[HSE06+D3(BJ)//r²SCAN+rVV10] 4-atom Fe cluster on the clean buckled-dimer Si(100)-p(2×2) surface, most stable configuration found, no reaction with the surface (remark: the same calculation in r2SCAN+rVV10 missed its lab check; may include a change of the surface itself; an atom lies within the surface; the lowest form lies wholly beneath the top layer; another search's cluster is lower in this method; rests on an intact structure that is metastable against reacting with the surface): Eb = (E_slab + n E_atom − E_cluster/slab)/n = 2.77 eV